{"compound": "low-density a-InGaZnO4 model with ρ = 5.24 g·cm⁻³", "system": "Zn atom (neighbours O at 1.88, 1.92, 2.03 and 2.16 Å; nearest metal In at 3.09 Å; 3.86 Å from the defect) at an O vacancy (charge +2; the missing O was bonded to 3 In and 1 Zn; nearest metals In at 2.4 Å, In at 2.6 Å, Zn at 2.8 Å, In at 3.2 Å and Zn at 3.3 Å)", "method": "r2SCAN", "remark": "not checked against measurements; a learned potential made the glass; includes a lasting rearrangement of the glass; without the cell's charged background, about 0.2 eV higher per unit of positive charge; with the core hole its sign may differ", "ΔE_B(Zn 1s, initial state) with respect to the pristine-film Zn average [eV]": -0.74, "initial-state chemical shift of the Zn 1s XPS binding energy from the same atom's defect-free value [eV]": -0.49}